Simulation summary

formula, space group, theory, result
Al2B12H12, Fm-3, r2SCAN, number of electrons in occupied 3p states per Al atom 0.4; DOS-weighted average of E − E_VBM over occupied Al 3p states -3.98 eV; number of electrons in occupied 2p states per B atom 2.4; DOS-weighted average of E − E_VBM over occupied B 2p states -3.62 eV; number of electrons in occupied 1s states per H atom 0.9; DOS-weighted average of E − E_VBM over occupied H 1s states -3.76 eV
SnSb4Se7, P21/m, r2SCAN+rVV10, number of electrons in occupied 4p states per Se atom 4.5; DOS-weighted average of E − E_VBM over occupied Se 4p states -2.92 eV
Cs3PbCo2F9, P-3m1, r2SCAN+U, number of electrons in occupied 3d states per Co atom 7.1; DOS-weighted average of E − E_VBM over occupied Co 3d states -2.14 eV; number of electrons in occupied 2p states per F atom 5.7; DOS-weighted average of E − E_VBM over occupied F 2p states -3.07 eV
NaSnBrF2, P2_1/m, r2SCAN, number of electrons in occupied 2p states per F atom 5.7; DOS-weighted average of E − E_VBM over occupied F 2p states -4.47 eV
WPd12Sn3, P4/mmm, r2SCAN, number of electrons in occupied 5d states per W atom 4.7; W 5d-band center vs. EF (occupied states) -3.48 eV; number of electrons in occupied 4d states per Pd atom 9.3; Pd 4d-band center vs. EF (occupied states) -3.35 eV; number of electrons in occupied 5s states per Sn atom 1.4; Sn 5s-band center vs. EF (occupied states) -8.03 eV
Y3Pd2CuAl3, P-62m, r2SCAN, number of electrons in occupied 3p states per Al atom 2.4; Al 3p-band center vs. EF (occupied states) -2.59 eV
Ba2Rh5Ga4, Fmmm, r2SCAN, number of electrons in occupied 5p states per Ba atom 5.9; Ba 5p-band center vs. EF (occupied states) -13.15 eV; number of electrons in occupied 4d states per Rh atom 8.5; Rh 4d-band center vs. EF (occupied states) -2.04 eV; number of electrons in occupied 4s states per Ga atom 1.3; Ga 4s-band center vs. EF (occupied states) -6.58 eV
V3SnC, Cmcm, r2SCAN, number of electrons in occupied 2p states per C atom 3.4; C 2p-band center vs. EF (occupied states) -4.43 eV